DFT results

At the HSE level, CaMgPd2Si2 (P-3m1, #164) shows a calculated band gap of 0.00 eV.
According to HSE, SrCeInCl6 (P-31c, #163) has a calculated band gap of 4.45 eV.
According to HSE, C15H13ClN2O2 (P-1, #2) has a calculated band gap of 3.46 eV.
At the r2SCAN+U level, Cs2CoNpO6 (I4/mmm, #139) shows a calculated band gap of 0.62 eV.